Calculated properties

Calculations on an ultrathin sheet of ordered In0.5Ga0.5S with MS2 yield an EA of 4.18 eV.
With DFT (PBEsol), we obtain for Ge at the As position (6-fold site) in As2 Ta1 [C2/m] (12.5% Ge-doped) a lattice parameter a of 9.358 Å, a lattice parameter b of 3.324 Å, a c lattice constant of 7.799 Å, a mean dopant-site bond length (CN = 6) of 2.686 Å and a volumetric strain based on volume per atom of -0.124 %.